{"formula": "Al2FeMn2B2", "sg": "No. 65", "xc": "SevenNet-0 (machine-learned potential)", "remark": "doubtful: it relaxed to a cell whose proportions differ from the given one's by over 8%", "E_form [eV atom⁻¹]": -0.50}
{"formula": "Zn3Ni4Fe", "sg": "No. 123", "case": "ε_biax = +2% in the (001) plane, all other strains zero", "xc": "PBEsol+DMFT", "largest screened d-shell local moment in the paramagnetic phase [Bohr magnetons]": 2.417, "largest unscreened (instantaneous) d-shell local moment [Bohr magnetons]": 2.685}
{"formula": "palmierite-type strontium orthovanadate", "case": "+1% (10-10) biaxial strain", "xc": "N12", "calculated Eg (direct) [eV]": 3.715, "measured": "unstrained Sr3V2O8 (rhombohedral, R-3m): optical gap = 3.85 eV (fundamental absorption boundary, optical absorption)"}
{"formula": "Ta3Hf3Si4", "sg": "No. 38", "case": "uniaxial strain ε = -1% along [100]", "xc": "r2SCAN", "unit cell dimension a [Å]": 3.605, "lattice parameter b [Å]": 9.618, "c [Å]": 9.566, "mass density [g/cm³]": 11.92, "⟨dNN⟩ [Å]": 2.550, "smallest first-neighbour distance of tantalum [Å]": 2.608}
{"formula": "CdHg3S4", "sg": "P-43m", "case": "+3% biaxial strain in the (110) plane, other dimensions held", "xc": "HSE06", "calculated Eg (direct) [eV]": 0.627}
{"formula": "Hg2AuAg3O8", "sg": "No. 2", "case": "under uniaxial strain of +2% in the [100] direction, other dimensions fixed", "xc": "HSE06", "calculated bandgap energy [eV]": 1.98}
{"formula": "Pd6SbTe2", "sg": "No. 107", "case": "+0.5% (001) biaxial strain", "xc": "r2SCAN", "calculated bandgap energy [eV]": 0.00}
{"formula": "GaZnCd4N2", "sg": "No. 187", "xc": "PET-OMat-S (machine-learned potential)", "mean atomic volume [A^3/atom]": 17.8}
{"formula": "FePdNi", "sg": "C2/m", "xc": "r2SCAN", "E_form [eV atom⁻¹]": -0.09}
{"formula": "hcp Ru", "sg": "P63/mmc", "xc": "LAK", "density of electronic states g(E) within roughly 0.2 eV on either side of the Fermi level [states/eV per atom]": 0.802, "average Fermi velocity [10⁵ m/s]": 6.790}
{"formula": "Kr (krypton)", "sg": "No. 225", "case": "pressurized to 1.5 GPa", "xc": "r2SCAN+D3(BJ)", "remark": "doubtful", "orientationally averaged effective hole mass (harmonic average) [m_0]": 1.423}
{"formula": "SnCr4S8", "sg": "No. 216", "case": "tetrahedral magnetic structure", "xc": "PBEsol", "⟨dNN⟩ [Å]": 2.366}
{"formula": "1T-niobium disulphide", "sg": "No. 164", "case": "uniaxial strain ε = -1% along [0001]", "xc": "GFN1-xTB (tight binding)", "remark": "doubtful: it relaxed to a cell whose proportions differ from the given one's by over 8%", "calculated bandgap energy [eV]": 0.00, "measured": "unstrained NbS2 (2H, P63/mmc): band gap = 0 eV (a metal, no gap)"}
{"formula": "Al5Ga2As2Sb5", "sg": "No. 160", "xc": "r2SCAN", "E_form [eV atom⁻¹]": -0.31}
{"formula": "Al4IrRh3", "sg": "No. 123", "xc": "PBEsol", "second-order elastic constant C33 [GPa]": 338.8, "second-order elastic constant C44 [GPa]": 122.6, "VRH Poisson's ratio": 0.287, "polycrystalline longitudinal elastic wave velocity vl [km/s]": 6.184, "S-wave velocity of the polycrystalline material [km/s]": 3.377, "elastic Debye temperature θD [K]": 474.6}
{"formula": "TiMoIrO9", "sg": "P4mm", "xc": "HSE06", "remark": "doubtful: the cell isn't fully relaxed", "mean atomic volume [A^3/atom]": 14.7}
{"formula": "InAl6P7", "sg": "R3m", "case": "+2% uniaxial strain along [11-20], other dimensions held", "xc": "HSE06", "calculated Eg (direct) [eV]": 2.717, "E_strained − E_unstrained [meV atom⁻¹]": 4.091, "uniaxial normal stress (compression negative) [GPa]": 3.084}
{"formula": "SiCl2F3I", "sg": "No. 64", "xc": "LDA", "orientationally averaged effective hole mass (harmonic average) [m_0]": 1.359}
{"formula": "Pt2Nb3", "sg": "No. 139", "xc": "PET-MAD-S 1.6 (machine-learned potential)", "remark": "without LO-TO splitting", "top zone-centre optical mode [cm⁻¹]": 203}
{"formula": "IrB2", "sg": "Pmmn", "case": "at 20 GPa", "xc": "r2SCAN", "optical reflectivity at a wavelength of 589 nm [%]": 56.92, "refractive index at 589 nm": 2.534, "extinction coefficient κ (λ = 589 nm)": 3.322, "refractive index at 193 nm": 2.226, "extinction coefficient κ (λ = 193 nm)": 1.758}
{"formula": "antifluorite dimagnesium carbide", "case": "uniaxial strain ε = -2% along [111]", "xc": "r2SCAN", "mean atomic volume [A^3/atom]": 13.1}
{"formula": "L10 PdAu", "sg": "P4/mmm", "xc": "vdW-DF-C09", "remark": "doubtful", "density of electronic states g(E) within roughly 0.4 eV on either side of the Fermi level [states/eV per atom]": 0.928}
{"formula": "IrMn2Cr", "sg": "No. 225", "xc": "PBEsol", "remark": "doubtful", "net magnetic moment μ [μB/atom]": 1.20}
{"formula": "CoNiCu3", "sg": "Fmm2", "case": "Fmm2 order", "xc": "PBEsol", "mean atomic volume [A^3/atom]": 10.9}
{"formula": "GaAlZnPtSc4", "sg": "No. 160", "xc": "PET-OMat-S (machine-learned potential)", "G_Hill [GPa]": 29.46, "Young's modulus E in the Hill approximation [GPa]": 79.28, "second-order elastic constant C11 [GPa]": 140.3, "second-order elastic constant C12 [GPa]": 78.01, "second-order elastic constant C13 [GPa]": 44.65, "second-order elastic constant C33 [GPa]": 156.3}
{"formula": "CuPdPtMo", "sg": "No. 216", "xc": "HSE06", "E_form [eV atom⁻¹]": 0.07}
{"formula": "NiO (nickel(II) oxide)", "sg": "No. 87", "xc": "PBEsol", "mass density [g/cm³]": 5.992, "⟨dNN⟩ [Å]": 1.854, "unit cell dimension a [Å]": 6.719, "c [Å]": 3.668, "⟨dNN⟩ (Ni site, 4-fold coordination) [Å]": 1.887, "measured": "NiO (Fm-3m): density = 6.8 g/cm³ (theoretical density)"}
{"formula": "SnFeMn", "sg": "No. 62", "case": "-3.6% (001) biaxial strain", "xc": "r2SCAN", "density of electronic states g(E) within roughly 0.4 eV on either side of the Fermi level [states/eV per atom]": 0.583, "spin polarization around the Fermi energy [%]": -32.70, "maximum local spin moment [Bohr magnetons]": 3.201}
{"formula": "Mo2WSe6", "sg": "No. 187", "case": "ε_biax = +3% in the (0001) plane, all other strains zero", "xc": "DD-r2SCANH", "calculated bandgap energy [eV]": 1.13}
{"formula": "Cd2SSe", "sg": "No. 166", "xc": "HSE06", "calculated Eg (direct) [eV]": 0.776}
{"formula": "CoCeSi", "sg": "No. 129", "case": "under uniaxial strain of +1.5% in the [001] direction, other dimensions fixed", "xc": "CHGNet 0.3.0 (machine-learned potential)", "E_strained − E_unstrained [meV atom⁻¹]": 0.841, "uniaxial normal stress (compression negative) [GPa]": 0.984}
{"formula": "Ga2SiSe", "sg": "No. 39", "xc": "vdW-DF-cx", "E_form [eV atom⁻¹]": -0.23}